## YGeS (I4/mmm), In replacing Ge (In_Ge), 1 in 10
PET-MAD-S 1.6 (machine-learned potential) results
energy of substitution: 0.31 eV

## Au8AgZn6 (R-3)
DFT (PBEsol) results
remark: without LO-TO splitting
highest optical phonon frequency at Γ: 207 1/cm